1. B1 Li1 Os1 (space group Fdd2): r2SCAN density ρ 9.56 g cm⁻³, cohesive energy 5.49 eV per atom, DOS(EF) 0.19 per eV per atom
2. Ta5RuB4 (space group Pmm2): PBE ΔEf -0.69 eV per atom